Relaxed structures from a DFT study of a Ge dangling bond (backed by two Si and one Ge) near the interface of SiO2 on relaxed Si0.5Ge0.5(001)

They can include metastable forms and reference structures, such as a clean host or a free molecule. Learned potentials proposed many of the starting structures, and made any amorphous part.

A reaction's end (Ge47H6O73Si89), relaxed in r2SCAN:
215
Lattice="11.1006 0 0 0 11.1006 0 0.0499 0.6202 30.3851" pbc="T T T"
O 10.431 5.55 0.121
O 10.952 0.368 0.322
O 5.369 9.186 0.409
O 3.529 10.962 0.446
Ge 6.638 1.164 0.524
Ge 1.681 7.329 0.482
Si 4.696 4.785 0.7
Si 6.617 6.302 0.734
Si 0.962 1.476 0.8
Si 9.928 10.28 0.81
Si 9.523 4.453 0.905
Si 5.853 8.304 1.709
Si 2.708 0.327 1.824
Ge 5.625 2.935 1.918
Si 2.851 5.745 1.875
Ge 0.105 8.573 1.928
Si 8.231 0.168 2.046
Ge 10.976 3.043 2.104
Si 8.194 5.652 2.321
Ge 4.232 7.188 3.227
Ge 4.123 1.594 3.29
Si 1.456 4.389 3.305
Ge 9.729 7.181 3.348
Si 6.978 9.746 3.298
Si 1.531 9.902 3.301
Ge 9.596 1.579 3.456
Si 6.933 4.172 3.548
Ge 5.531 11.185 4.641
Ge 0.035 0.131 4.694
Si 2.785 2.999 4.705
Ge 0.033 5.724 4.715
Ge 5.508 5.683 4.735
Si 2.857 8.538 4.696
Si 8.369 8.53 4.763
Si 8.324 2.925 4.923
Ge 1.43 1.571 6.091
Si 4.111 4.34 6.139
Ge 1.46 7.133 6.091
Ge 6.991 7.084 6.102
Si 4.159 9.887 6.114
Si 9.725 9.891 6.13
Ge 6.929 1.464 6.152
Si 9.733 4.355 6.152
Ge 0.038 2.977 7.513
Ge 5.544 2.957 7.504
Si 2.762 5.701 7.511
Si 8.344 5.694 7.515
Ge 0.037 8.529 7.51
Ge 5.582 8.529 7.486
Si 2.788 11.249 7.487
Si 8.344 11.213 7.524
Ge 4.13 1.555 8.905
Ge 9.707 1.551 8.884
Si 1.423 4.34 8.908
Si 6.983 4.317 8.888
Ge 4.151 7.113 8.868
Ge 9.697 7.111 8.898
Si 1.443 9.895 8.901
Si 6.98 9.873 8.902
Si 2.789 2.988 10.283
Si 8.356 2.961 10.268
Ge 5.557 5.692 10.258
Ge 11.093 5.674 10.289
Si 2.803 8.516 10.274
Si 8.319 8.518 10.278
Ge 0.028 11.252 10.294
Ge 5.575 11.251 10.287
Si 9.681 9.878 11.636
Ge 1.443 1.596 11.694
Ge 7.002 1.581 11.683
Si 4.145 4.35 11.66
Si 9.688 4.306 11.684
Ge 1.434 7.08 11.654
Ge 6.957 7.105 11.671
Si 4.166 9.876 11.657
Ge 5.599 3.057 13.044
Si 8.303 5.665 13.034
Ge 11.069 8.484 12.981
Si 2.832 11.258 13.023
Ge 0.023 3.003 13.114
Si 2.773 5.662 13.076
Ge 5.531 8.505 13.082
Si 8.364 11.243 13.052
Si 1.381 9.881 14.271
Ge 4.254 1.583 14.397
Ge 9.706 7.006 14.397
Si 7.027 9.841 14.408
Ge 9.693 1.576 14.475
Si 6.918 4.45 14.52
Ge 4.064 7.101 14.481
Si 1.447 4.333 14.553
Si 2.618 8.534 15.745
Si 8.307 3.035 15.805
Si 8.385 8.454 15.761
Ge 0.062 11.211 15.773
Ge 5.718 11.256 15.79
Si 2.814 2.865 15.862
Ge 0.046 5.751 15.957
Ge 5.5 5.855 15.982
Ge 3.737 10.303 16.826
Si 1.99 0.868 16.951
Si 10.17 9.406 16.97
Si 0.824 7.762 17.096
Si 7.13 1.553 17.162
Si 4.211 4.217 17.227
Ge 9.798 4.177 17.319
Si 6.946 7.342 17.281
H 10.786 3.11 17.814
O 8.35 0.914 18.091
O 4.076 7.403 18.114
O 7.588 6.21 18.258
O 6.546 8.579 18.302
H 3.945 10.018 18.309
Si 5.491 2.627 18.408
O 3.197 4.905 18.4
H 3.584 6.622 18.401
O 9.755 9.824 18.518
O 1.806 0.739 18.614
O 1.066 7.615 18.746
H 3.862 8.098 18.743
O 4.276 1.607 18.827
Si 8.776 5.472 19.062
Si 8.908 11.008 19.227
Si 2.852 1.512 19.58
O 0.833 5.16 19.585
O 9.815 6.616 19.591
Si 2.289 4.493 19.688
O 2.117 2.923 19.79
O 6.177 3.1 19.801
Si 0.31 6.676 19.83
Si 6.602 9.115 19.823
O 7.597 10.38 19.958
O 9.883 0.675 20.292
O 5.109 9.555 20.336
O 8.107 4.772 20.373
Si 6.673 4.197 20.86
O 5.538 5.352 20.91
O 7.106 7.96 20.866
O 3.187 0.912 21.026
O 2.951 4.983 21.067
O 3.88 7.389 21.138
O 0.65 7.157 21.33
Si 4.179 5.866 21.595
Si 4.34 8.869 21.602
Si 10.425 11.394 21.778
O 9.898 9.886 22.002
O 0.926 11.365 22.044
O 3.042 9.678 22.089
Si 2.522 11.21 22.248
O 6.823 3.457 22.276
Si 6.871 7.917 22.471
O 5.458 8.68 22.777
O 9.78 1.286 22.865
Si 0.539 6.91 22.92
O 6.851 6.403 23.019
O 4.205 5.749 23.207
O 10.991 5.476 23.275
O 8.038 8.626 23.284
Si 9.553 9.11 23.364
O 1.979 7.038 23.621
O 10.662 7.987 23.596
O 3.058 0.64 23.676
Si 6.517 3.035 23.8
O 5.108 2.27 23.931
Si 9.235 1.974 24.216
O 9.695 3.496 24.172
O 7.623 1.954 24.265
Si 3.204 6.305 24.36
Si 10.075 4.999 24.52
Si 7.148 5.904 24.539
O 9.566 10.062 24.632
Si 4.005 1.413 24.741
O 6.568 4.396 24.696
O 8.749 5.897 24.715
O 2.724 5.053 25.241
O 3.935 7.39 25.299
O 3.075 2.469 25.525
O 9.796 1.298 25.578
O 6.505 6.964 25.588
O 4.686 11.525 25.842
O 10.89 5.068 25.905
Si 10.14 10.85 25.878
O 0.644 10.653 26.013
Si 3.143 3.89 26.27
Si 5.177 7.567 26.321
O 5.248 9.126 26.761
O 4.593 4.169 26.924
Si 4.491 10.523 27.115
O 9.458 10.257 27.223
O 2.899 10.283 27.299
Si 1.43 10.907 27.412
O 2.14 3.865 27.508
Si 10.61 5.028 27.489
O 1.368 1.383 27.701
O 4.955 6.68 27.657
O 9.104 5.541 27.815
O 10.799 3.512 28.072
Si 5.149 5.129 28.097
O 6.698 4.696 28.249
O 0.569 6.045 28.185
Si 1.174 2.86 28.295
O 5.005 11.138 28.54
Si 10.144 9.697 28.578
O 0.609 10.157 28.589
O 10.192 8.098 28.733
Si 7.97 5.385 28.955
Si 0.157 7.048 29.393
O 4.401 4.957 29.523
O 7.44 6.785 29.628
H 7.403 2.299 29.669
O 1.585 2.841 29.849
O 9.318 10.318 29.814
O 8.578 4.432 30.136
Si 5.045 11.262 30.18
H 2.762 8.947 30.345

A reaction's end (Ge47H6O73Si89), relaxed in r2SCAN:
215
Lattice="11.1006 0 0 0 11.1006 0 0.0499 0.6202 30.3851" pbc="T T T"
O 10.435 5.556 0.121
O 10.961 0.389 0.317
O 5.368 9.195 0.41
O 3.532 10.973 0.44
Ge 6.639 1.173 0.526
Ge 1.682 7.336 0.482
Si 4.695 4.791 0.696
Si 6.618 6.307 0.729
Si 0.969 1.496 0.806
Si 9.934 10.3 0.797
Si 9.525 4.46 0.904
Si 5.852 8.308 1.706
Si 2.711 0.332 1.82
Ge 5.622 2.942 1.916
Si 2.848 5.749 1.871
Ge 0.1 8.583 1.919
Si 8.233 0.174 2.042
Ge 10.972 3.05 2.112
Si 8.191 5.657 2.319
Ge 4.229 7.191 3.223
Ge 4.121 1.599 3.289
Si 1.453 4.396 3.305
Ge 9.724 7.19 3.343
Si 6.976 9.751 3.294
Si 1.526 9.908 3.295
Ge 9.59 1.583 3.456
Si 6.928 4.178 3.546
Ge 5.525 11.186 4.638
Ge 0.028 0.133 4.69
Si 2.778 3.001 4.704
Ge 0.025 5.729 4.712
Ge 5.5 5.686 4.732
Si 2.849 8.539 4.689
Si 8.361 8.532 4.761
Si 8.315 2.927 4.921
Ge 1.419 1.574 6.088
Si 4.103 4.343 6.137
Si 9.723 4.357 6.148
Ge 1.451 7.136 6.087
Ge 6.98 7.087 6.1
Si 4.148 9.886 6.109
Si 9.717 9.894 6.126
Ge 6.92 1.466 6.15
Ge 0.024 2.976 7.51
Ge 5.531 2.956 7.501
Si 2.75 5.701 7.508
Si 8.33 5.692 7.511
Ge 0.026 8.529 7.505
Ge 5.565 8.526 7.485
Si 2.774 11.246 7.481
Si 8.333 11.213 7.521
Ge 4.115 1.55 8.896
Ge 9.693 1.551 8.885
Si 1.41 4.338 8.904
Si 6.969 4.316 8.885
Ge 4.134 7.109 8.873
Ge 9.683 7.11 8.89
Si 1.427 9.894 8.898
Si 6.963 9.873 8.896
Si 2.772 2.978 10.275
Si 8.337 2.96 10.267
Ge 5.537 5.681 10.261
Ge 11.077 5.672 10.28
Si 2.784 8.518 10.275
Si 8.298 8.512 10.265
Ge 5.558 11.25 10.281
Ge 11.108 11.245 10.295
Ge 1.411 7.08 11.65
Si 9.647 9.872 11.629
Ge 1.429 1.587 11.689
Ge 6.977 1.581 11.683
Si 4.128 4.326 11.661
Si 9.672 4.307 11.676
Ge 6.936 7.105 11.663
Si 4.154 9.876 11.657
Si 8.279 5.664 13.021
Ge 11.028 8.474 12.973
Si 8.323 11.231 13.047
Si 2.827 11.26 13.026
Ge 5.575 3.036 13.069
Ge 11.104 2.994 13.097
Si 2.752 5.649 13.055
Ge 5.521 8.507 13.082
Si 1.348 9.885 14.239
Ge 4.238 1.562 14.446
Ge 9.659 1.568 14.443
Ge 9.656 7.007 14.402
Si 6.988 9.848 14.437
Si 1.425 4.329 14.527
Si 6.906 4.454 14.518
Ge 4.06 7.074 14.454
Si 2.562 8.483 15.67
Ge 0.036 11.219 15.736
Si 8.287 3.019 15.784
Si 8.352 8.468 15.787
Si 2.803 2.905 15.861
Ge 11.104 5.719 15.919
Ge 5.682 11.219 15.884
Ge 5.494 5.855 15.988
Ge 3.608 10.261 16.829
Si 1.927 0.937 16.918
Si 10.185 9.402 16.941
Si 0.791 7.702 17.05
Si 7.142 1.56 17.186
Ge 9.792 4.134 17.291
Si 4.206 4.252 17.253
Si 6.928 7.35 17.323
H 10.792 3.071 17.764
O 8.394 0.943 18.088
O 7.619 6.196 18.232
Si 5.463 2.596 18.422
O 3.266 5.068 18.372
O 6.391 8.482 18.4
O 9.829 9.853 18.486
O 1.733 0.888 18.57
O 3.568 9.769 18.561
O 4.313 1.462 18.742
O 1.065 7.524 18.686
H 3.065 8.954 18.666
Si 8.776 5.414 19.038
Si 8.966 11.018 19.206
Si 2.898 1.487 19.532
O 0.866 5.083 19.543
Si 2.389 4.567 19.646
O 9.829 6.531 19.589
O 2.395 2.992 19.75
Si 0.329 6.591 19.797
H 1.123 10.014 19.786
O 6.047 3.064 19.865
Si 6.607 9.128 19.881
O 7.666 10.341 19.883
O 9.924 0.681 20.287
O 8.078 4.68 20.309
H 1.1 9.498 20.315
O 5.25 9.717 20.542
Si 6.637 4.179 20.861
O 5.564 5.388 20.898
O 7.135 7.976 20.918
O 3.137 0.879 20.988
O 2.954 5.115 21.046
O 3.97 7.479 21.088
O 0.676 7.092 21.291
Si 4.213 5.953 21.566
Si 4.39 8.933 21.668
Si 10.43 11.403 21.79
O 9.905 9.889 21.985
O 0.915 11.405 22.144
O 3.067 9.697 22.167
O 6.815 3.48 22.294
Si 2.518 11.226 22.262
Si 6.89 7.929 22.522
O 9.725 1.288 22.848
Si 0.558 6.875 22.888
O 5.462 8.639 22.873
O 6.915 6.403 23.036
O 4.239 5.815 23.18
O 11.017 5.447 23.277
O 8.048 8.665 23.33
Si 9.579 9.106 23.348
O 10.66 7.951 23.528
O 1.987 7.038 23.604
O 3.076 0.695 23.666
Si 6.518 3.061 23.821
O 5.099 2.324 23.966
Si 9.219 1.977 24.211
O 9.683 3.498 24.169
O 7.608 1.963 24.281
Si 3.225 6.321 24.341
Si 10.095 4.99 24.526
Si 7.185 5.917 24.562
O 9.676 10.049 24.617
O 6.595 4.415 24.723
Si 4.007 1.439 24.756
O 8.785 5.907 24.751
O 2.756 5.048 25.204
O 3.936 7.393 25.312
O 9.794 1.299 25.565
O 3.066 2.467 25.562
O 6.522 6.981 25.596
O 4.691 11.535 25.843
O 10.915 5.041 25.911
Si 10.182 10.863 25.871
O 0.686 10.712 26.032
Si 3.148 3.906 26.268
Si 5.188 7.578 26.322
O 5.261 9.137 26.762
O 4.598 4.184 26.922
Si 4.508 10.535 27.117
O 9.487 10.259 27.205
O 2.92 10.293 27.329
Si 1.458 10.934 27.441
O 2.145 3.903 27.511
Si 10.621 5.028 27.492
O 4.97 6.694 27.662
O 1.414 1.404 27.758
O 9.113 5.54 27.814
O 10.815 3.521 28.095
Si 5.156 5.141 28.095
O 0.57 6.062 28.181
Si 1.2 2.89 28.317
O 6.704 4.7 28.25
O 5.031 11.153 28.54
Si 10.156 9.711 28.571
O 0.622 10.168 28.597
O 10.193 8.113 28.742
Si 7.977 5.389 28.953
Si 0.157 7.058 29.393
O 4.405 4.965 29.52
O 7.447 6.789 29.627
H 7.407 2.308 29.672
O 9.324 10.346 29.798
O 1.603 2.889 29.875
O 8.582 4.437 30.136
Si 5.052 11.272 30.179
H 2.765 8.956 30.353

A reaction's end (Ge47H6O73Si89), relaxed in r2SCAN:
215
Lattice="11.1006 0 0 0 11.1006 0 0.0499 0.6202 30.3851" pbc="T T T"
O 10.45 5.549 0.125
O 10.952 0.374 0.334
O 5.379 9.199 0.403
Ge 6.642 1.172 0.519
Ge 1.688 7.338 0.482
O 3.536 10.967 0.453
Si 4.704 4.812 0.708
Si 6.63 6.32 0.747
Si 0.967 1.476 0.808
Si 9.925 10.287 0.811
Si 9.531 4.461 0.907
Si 5.858 8.322 1.709
Si 2.715 0.329 1.829
Ge 5.63 2.946 1.908
Si 2.856 5.759 1.882
Ge 0.108 8.579 1.925
Si 8.232 0.178 2.047
Ge 10.983 3.048 2.107
Si 8.206 5.66 2.328
Ge 4.238 7.201 3.23
Ge 4.132 1.604 3.287
Si 1.463 4.395 3.306
Si 6.982 9.757 3.3
Si 1.535 9.905 3.302
Ge 9.739 7.189 3.352
Ge 9.601 1.584 3.457
Si 6.939 4.177 3.546
Ge 5.536 11.194 4.64
Ge 0.041 0.135 4.693
Si 2.793 3.004 4.705
Ge 0.04 5.728 4.716
Ge 5.514 5.69 4.732
Si 2.862 8.543 4.699
Si 8.375 8.536 4.763
Si 8.328 2.93 4.922
Ge 1.438 1.573 6.088
Si 4.12 4.344 6.139
Ge 1.468 7.134 6.093
Ge 6.998 7.087 6.101
Si 4.167 9.893 6.112
Si 9.733 9.894 6.13
Ge 6.937 1.466 6.153
Si 9.74 4.357 6.15
Ge 0.045 2.978 7.509
Ge 5.552 2.958 7.502
Si 2.77 5.702 7.513
Si 8.351 5.695 7.512
Ge 0.045 8.529 7.509
Ge 5.589 8.533 7.483
Si 8.352 11.215 7.524
Si 2.797 11.25 7.485
Ge 4.14 1.553 8.902
Ge 9.717 1.552 8.883
Si 1.432 4.336 8.907
Si 6.992 4.317 8.885
Ge 4.159 7.117 8.866
Ge 9.706 7.108 8.895
Si 1.455 9.893 8.897
Si 6.99 9.872 8.901
Si 2.797 2.981 10.281
Si 8.365 2.962 10.265
Ge 5.564 5.694 10.25
Ge 11.101 5.67 10.286
Si 2.811 8.515 10.276
Si 8.329 8.514 10.274
Ge 0.041 11.249 10.287
Ge 5.586 11.249 10.286
Si 4.155 4.347 11.648
Si 9.699 9.871 11.626
Ge 1.453 1.586 11.693
Ge 7.015 1.58 11.68
Si 9.698 4.302 11.684
Ge 1.442 7.072 11.653
Ge 6.965 7.101 11.666
Si 4.179 9.874 11.658
Ge 5.612 3.063 13.034
Si 8.31 5.663 13.03
Ge 11.076 8.473 12.981
Si 8.385 11.235 13.036
Si 2.85 11.255 13.028
Ge 0.032 2.993 13.11
Si 2.777 5.643 13.068
Ge 5.543 8.499 13.082
Si 1.395 9.868 14.266
Ge 4.264 1.605 14.391
Ge 9.703 7.002 14.402
Si 7.048 9.84 14.391
Ge 9.707 1.561 14.469
Si 6.935 4.443 14.517
Ge 4.079 7.073 14.467
Si 1.458 4.313 14.553
Si 2.624 8.498 15.729
Ge 5.752 11.281 15.747
Si 8.317 3.017 15.798
Si 8.385 8.458 15.77
Ge 0.087 11.201 15.768
Si 2.833 2.87 15.886
Ge 0.04 5.718 15.945
Ge 5.502 5.824 15.979
Ge 3.782 10.288 16.746
Si 2.016 0.853 16.952
Si 10.197 9.395 16.957
Si 0.817 7.715 17.08
Si 7.143 1.552 17.172
Ge 9.815 4.133 17.317
Si 4.216 4.235 17.275
Si 6.948 7.312 17.27
H 10.815 3.066 17.784
O 8.383 0.896 18.06
O 7.631 6.172 18.201
H 4.177 9.934 18.177
O 6.39 8.45 18.321
Si 5.479 2.59 18.436
O 3.263 5.012 18.415
O 9.818 9.821 18.506
O 1.831 0.718 18.603
O 1.025 7.556 18.743
O 4.314 1.497 18.822
Si 8.768 5.411 19.052
H 3.117 9.585 19.167
Si 8.926 10.982 19.203
Si 2.884 1.475 19.584
O 0.859 5.102 19.567
O 9.807 6.538 19.608
O 2.226 2.93 19.684
Si 2.354 4.51 19.669
H 2.033 8.652 19.716
Si 0.297 6.589 19.838
Si 6.569 9.072 19.818
O 7.603 10.312 19.848
O 6.106 3.072 19.85
O 2.642 9.36 19.984
O 9.864 0.66 20.289
O 8.065 4.721 20.34
O 5.137 9.601 20.36
O 7.114 7.928 20.843
Si 6.633 4.186 20.881
O 5.522 5.358 20.937
O 3.154 0.909 21.053
O 2.952 4.936 21.097
O 3.809 7.361 21.105
O 0.658 7.106 21.318
Si 4.2 8.891 21.514
Si 4.151 5.873 21.612
Si 10.402 11.376 21.781
O 9.85 9.876 21.988
O 0.897 11.334 22.055
O 6.822 3.462 22.297
Si 2.498 11.23 22.306
Si 6.805 7.908 22.444
O 3.13 9.746 22.385
O 5.368 8.593 22.684
O 9.74 1.272 22.858
Si 0.511 6.89 22.918
O 6.868 6.395 23.011
O 4.168 5.776 23.227
O 10.999 5.443 23.285
O 7.947 8.672 23.268
Si 9.481 9.091 23.341
O 10.564 7.932 23.53
O 1.934 7.08 23.64
O 2.936 0.809 23.706
Si 6.501 3.049 23.822
O 5.081 2.309 23.943
Si 9.209 1.961 24.214
O 9.681 3.48 24.179
O 7.597 1.956 24.282
Si 3.175 6.359 24.373
Si 10.067 4.981 24.526
Si 7.148 5.917 24.536
O 9.571 10.015 24.629
O 6.564 4.412 24.713
O 8.749 5.891 24.726
Si 3.956 1.486 24.756
O 2.681 5.127 25.279
O 3.921 7.433 25.312
O 9.771 1.269 25.567
O 3.071 2.55 25.571
O 6.499 6.989 25.573
O 4.632 11.57 25.839
O 10.882 5.047 25.913
Si 10.128 10.825 25.867
O 0.634 10.654 26.018
Si 3.128 3.97 26.3
Si 5.182 7.614 26.308
O 5.256 9.177 26.735
O 4.585 4.261 26.927
Si 4.474 10.555 27.103
O 9.447 10.241 27.218
O 2.888 10.293 27.316
Si 1.42 10.925 27.412
Si 10.61 5.035 27.496
O 2.144 3.91 27.555
O 1.369 1.406 27.69
O 4.985 6.755 27.671
O 9.108 5.555 27.826
O 10.803 3.527 28.1
Si 5.154 5.201 28.104
O 0.566 6.068 28.176
Si 1.181 2.875 28.306
O 6.693 4.733 28.265
O 4.998 11.162 28.534
Si 10.136 9.709 28.581
O 0.596 10.185 28.595
O 10.191 8.113 28.758
Si 7.974 5.407 28.965
Si 0.162 7.058 29.395
O 4.398 5.023 29.527
O 7.456 6.809 29.645
H 7.421 2.306 29.671
O 9.308 10.337 29.814
O 1.597 2.833 29.859
O 8.577 4.448 30.145
Si 5.047 11.273 30.172
H 2.768 8.963 30.356

A reaction's end (Ge47H6O73Si89), relaxed in r2SCAN:
215
Lattice="11.1006 0 0 0 11.1006 0 0.0499 0.6202 30.3851" pbc="T T T"
O 10.416 5.575 0.124
O 10.948 0.385 0.318
O 5.365 9.195 0.404
O 3.527 10.97 0.439
Ge 6.631 1.174 0.521
Ge 1.674 7.341 0.481
Si 4.69 4.792 0.695
Si 6.614 6.309 0.727
Si 0.961 1.49 0.797
Si 9.924 10.294 0.802
Si 9.519 4.466 0.905
Si 5.847 8.311 1.702
Si 2.704 0.333 1.817
Ge 5.617 2.943 1.916
Si 2.843 5.754 1.869
Ge 0.096 8.584 1.924
Si 8.224 0.177 2.04
Ge 10.972 3.054 2.102
Si 8.184 5.66 2.32
Ge 4.223 7.196 3.221
Ge 4.113 1.602 3.286
Si 1.448 4.4 3.302
Ge 9.717 7.192 3.345
Si 6.968 9.756 3.293
Si 1.521 9.912 3.296
Ge 9.585 1.59 3.45
Si 6.921 4.181 3.547
Ge 5.518 11.192 4.638
Ge 0.022 0.141 4.688
Si 2.773 3.007 4.702
Ge 0.02 5.732 4.712
Ge 5.494 5.692 4.731
Si 2.845 8.545 4.69
Si 8.355 8.539 4.76
Si 8.311 2.933 4.919
Ge 6.915 1.472 6.148
Ge 1.413 1.581 6.086
Si 4.097 4.349 6.136
Si 9.718 4.364 6.149
Ge 1.446 7.142 6.087
Ge 6.974 7.093 6.099
Si 4.143 9.894 6.11
Si 9.711 9.902 6.124
Si 2.768 0.156 7.481
Ge 0.02 2.984 7.511
Ge 5.527 2.964 7.499
Si 2.745 5.708 7.508
Si 8.326 5.701 7.511
Ge 0.02 8.538 7.504
Ge 5.562 8.534 7.485
Si 8.328 11.221 7.521
Ge 4.109 1.562 8.896
Ge 9.687 1.56 8.884
Si 1.405 4.348 8.905
Si 6.964 4.325 8.885
Ge 4.13 7.117 8.871
Ge 9.678 7.12 8.89
Si 1.421 9.905 8.898
Si 6.959 9.881 8.896
Si 2.768 2.992 10.278
Si 8.333 2.97 10.267
Ge 5.535 5.692 10.263
Ge 11.073 5.684 10.281
Si 2.78 8.527 10.27
Si 8.294 8.523 10.269
Ge 5.553 11.26 10.278
Ge 11.102 11.256 10.297
Ge 1.409 7.093 11.647
Si 9.642 9.884 11.634
Ge 1.423 1.602 11.689
Ge 6.972 1.591 11.679
Si 4.125 4.342 11.666
Si 9.666 4.319 11.677
Ge 6.934 7.114 11.668
Si 4.149 9.885 11.652
Si 8.277 5.674 13.03
Ge 11.03 8.486 12.974
Si 8.314 11.245 13.05
Si 2.82 11.267 13.018
Ge 5.574 3.048 13.068
Ge 11.099 3.012 13.1
Si 2.751 5.672 13.06
Ge 5.514 8.518 13.082
Si 1.346 9.9 14.241
Ge 4.232 1.567 14.431
Ge 9.647 1.588 14.442
Ge 9.664 7.018 14.405
Si 6.979 9.856 14.439
Si 1.423 4.352 14.527
Si 6.899 4.464 14.526
Ge 4.053 7.1 14.467
Si 2.562 8.518 15.692
Ge 11.124 11.238 15.725
Si 2.801 2.914 15.837
Si 8.283 3.034 15.798
Si 8.358 8.48 15.781
Ge 11.111 5.739 15.938
Ge 5.671 11.232 15.883
Ge 5.489 5.872 15.992
Ge 3.587 10.319 16.841
Si 1.898 0.974 16.91
Si 10.181 9.424 16.938
Si 0.789 7.739 17.065
Si 7.136 1.559 17.186
Si 4.209 4.236 17.234
Ge 9.798 4.149 17.304
Si 6.947 7.351 17.313
H 10.799 3.084 17.772
O 8.386 0.932 18.084
O 7.621 6.193 18.229
H 3.821 7.036 18.249
H 4.157 7.693 18.324
Si 5.468 2.611 18.413
O 3.226 4.944 18.385
O 6.442 8.5 18.39
O 9.843 9.862 18.493
O 1.69 0.912 18.559
O 3.523 9.912 18.602
O 4.253 1.557 18.742
O 1.046 7.619 18.716
H 2.847 9.238 18.745
Si 8.787 5.435 19.048
Si 8.969 11.021 19.208
Si 2.846 1.5 19.541
O 0.859 5.148 19.552
O 9.824 6.572 19.589
Si 2.343 4.534 19.681
O 6.087 3.067 19.843
Si 0.323 6.654 19.813
O 2.256 2.964 19.852
Si 6.638 9.115 19.884
O 7.681 10.342 19.904
O 9.922 0.69 20.287
O 8.092 4.705 20.325
O 5.262 9.677 20.526
Si 6.654 4.176 20.858
O 5.561 5.365 20.899
O 7.164 7.958 20.917
O 3.158 0.856 20.971
O 2.951 5.095 21.057
O 3.978 7.451 21.121
O 0.66 7.152 21.307
Si 4.214 5.923 21.581
Si 4.415 8.907 21.67
Si 10.439 11.395 21.779
O 9.856 9.906 21.996
O 0.933 11.312 22.059
O 3.094 9.678 22.16
Si 2.536 11.2 22.239
O 6.829 3.461 22.283
Si 6.909 7.897 22.521
O 9.818 1.312 22.857
Si 0.565 6.923 22.903
O 5.494 8.632 22.871
O 6.904 6.37 23.032
O 4.244 5.779 23.195
O 10.997 5.503 23.279
O 8.076 8.595 23.348
Si 9.576 9.122 23.369
O 3.063 0.692 23.648
O 2.008 7.039 23.595
O 10.716 8.026 23.575
Si 6.541 3.033 23.809
O 5.129 2.279 23.951
Si 9.262 1.991 24.207
O 9.702 3.519 24.164
O 7.651 1.947 24.253
Si 3.229 6.311 24.344
Si 10.095 5.014 24.528
Si 7.177 5.894 24.562
O 9.609 10.091 24.624
Si 4.01 1.423 24.736
O 6.607 4.382 24.719
O 8.775 5.911 24.761
O 2.744 5.049 25.213
O 3.936 7.389 25.31
O 3.083 2.471 25.535
O 9.83 1.325 25.573
O 6.51 6.954 25.596
O 4.675 11.516 25.831
O 10.918 5.064 25.911
Si 10.169 10.877 25.876
O 0.67 10.675 26.023
Si 3.151 3.9 26.261
Si 5.185 7.568 26.323
O 5.262 9.128 26.761
O 4.599 4.183 26.918
Si 4.499 10.522 27.111
O 9.475 10.283 27.215
O 2.91 10.273 27.32
Si 1.449 10.916 27.427
O 2.147 3.883 27.501
Si 10.621 5.027 27.492
O 1.404 1.391 27.722
O 4.963 6.691 27.667
O 9.113 5.537 27.814
O 10.811 3.511 28.076
Si 5.153 5.137 28.096
O 0.57 6.048 28.197
Si 1.192 2.872 28.297
O 6.701 4.7 28.251
O 5.016 11.149 28.533
Si 10.149 9.712 28.571
O 0.615 10.171 28.598
O 10.194 8.112 28.719
Si 7.975 5.389 28.952
Si 0.15 7.061 29.391
O 4.401 4.958 29.52
O 7.444 6.79 29.625
H 7.401 2.311 29.669
O 9.318 10.329 29.806
O 1.594 2.864 29.855
O 8.58 4.438 30.137
Si 5.044 11.271 30.173
H 2.756 8.961 30.352
